Computed values

crystal & symmetry & method & result \\
\hline
trigonal Sc$_{6}$C$_{2}$S & P$\bar{3}$1m, trigonal & r²SCAN & interband ε2 (0.5 eV) 17; interband ε2 (0.75 eV) 29; interband ε2 (1 eV) 24; interband ε2 (1.25 eV) 18; interband ε2 (1.5 eV) 13; interband ε2 (2 eV) 7.1 \\
Pt9CuGa2 & P4/mmm & r²SCAN & interband ε2 (3 eV) 14; interband ε2 (5 eV) 5.8 \\
orthorhombic TiCu$_{6}$Zn$_{5}$ & Cmmm, orthorhombic & r²SCAN & interband ε2 (3 eV) 11; interband ε2 (5 eV) 8.4 \\
orthorhombic Sc$_{2}$TiPd$_{5}$ & Pbam, orthorhombic & r²SCAN & interband ε2 (0.5 eV) 74; interband ε2 (0.75 eV) 53; interband ε2 (1 eV) 35; interband ε2 (1.25 eV) 18; interband ε2 (1.5 eV) 18; interband ε2 (2 eV) 17 \\
tetragonal LaAuIn$_{3}$ & I4mm, tetragonal & r²SCAN & interband ε2 (3 eV) 18; interband ε2 (5 eV) 4.9 \\
rhombohedral Sr$_{2}$Pt$_{6}$SiAs & R$\bar{3}$m, rhombohedral & r²SCAN & interband ε2 (0.5 eV) 59; interband ε2 (0.75 eV) 43; interband ε2 (1 eV) 22; interband ε2 (1.25 eV) 13; interband ε2 (1.5 eV) 14; interband ε2 (2 eV) 16 \\
orthorhombic LaCuZn$_{2}$ & Cmcm, orthorhombic & r²SCAN & interband ε2 (3 eV) 12; interband ε2 (5 eV) 7.0 \\
orthorhombic Ca$_{2}$MgZn$_{2}$ & Immm, orthorhombic & r²SCAN & interband ε2 (0.5 eV) 115; interband ε2 (0.75 eV) 61; interband ε2 (1 eV) 28; interband ε2 (1.25 eV) 16; interband ε2 (1.5 eV) 12; interband ε2 (2 eV) 6.3 \\
trigonal YMgInGe$_{2}$ & P3m1, trigonal & r²SCAN & interband ε2 (0.5 eV) 2.9; interband ε2 (0.75 eV) 6.2; interband ε2 (1 eV) 15; interband ε2 (1.25 eV) 21; interband ε2 (1.5 eV) 23; interband ε2 (2 eV) 22 \\
monoclinic Y$_{3}$Se$_{2}$S$_{2}$ & C2/m, monoclinic & r2SCAN+rVV10 & interband ε2 (0.5 eV) 5.7; interband ε2 (0.75 eV) 3.4; interband ε2 (1 eV) 3.2; interband ε2 (1.25 eV) 2.2; interband ε2 (1.5 eV) 0.95; interband ε2 (2 eV) 0.61 \\
hexagonal LaPdAs & P$\bar{6}$m2, hexagonal & r²SCAN & interband ε2 (0.5 eV) 2.8; interband ε2 (0.75 eV) 3.1; interband ε2 (1 eV) 3.4; interband ε2 (1.25 eV) 6.5; interband ε2 (1.5 eV) 11; interband ε2 (2 eV) 24 \\
orthorhombic BaCu$_{2}$Si & Pmmn, orthorhombic & r²SCAN & interband ε2 (3 eV) 8.5; interband ε2 (5 eV) 5.8 \\
orthorhombic Ca$_{2}$MgZn & Cmcm, orthorhombic & r²SCAN & interband ε2 (0.5 eV) 77; interband ε2 (0.75 eV) 37; interband ε2 (1 eV) 29; interband ε2 (1.25 eV) 20; interband ε2 (1.5 eV) 11; interband ε2 (2 eV) 6.8 \\
hexagonal CaMg$_{3}$Ag$_{2}$ & P6$_{3}$/mmc, hexagonal & r²SCAN & interband ε2 (3 eV) 4.0; interband ε2 (5 eV) 2.3 \\
tetragonal Y$_{3}$Sc$_{2}$Mg & P4/mmm, tetragonal & r²SCAN & interband ε2 (3 eV) 9.2; interband ε2 (5 eV) 5.3 \\
trigonal La$_{3}$P$_{2}$ & P$\bar{3}$m1, trigonal & r2SCAN+rVV10 & interband ε2 (0.5 eV) 43; interband ε2 (0.75 eV) 28; interband ε2 (1 eV) 19; interband ε2 (1.25 eV) 13; interband ε2 (1.5 eV) 9.5; interband ε2 (2 eV) 3.5 \\